Ru(0001)-(2×2) with 0.25 ML of O in hcp sites, surface Ru atom (bonded to O and 9 Ru, and to Mo of the adsorbate; 1.1 Å below the adsorbate-free surface's top heavy atom) beside reacted MoOCl4 (split into Cl3MoO (on O and Ru) and Cl (on Ru)), 0.99 nm⁻² coverage | r2SCAN on r2SCAN+rVV10 geometries (remark: other products may be lower) | Bader atomic charge q(Ru) in the electronic ground state 0.05 e | q_Bader(Ru) with the core hole (hole charge included) -0.26 e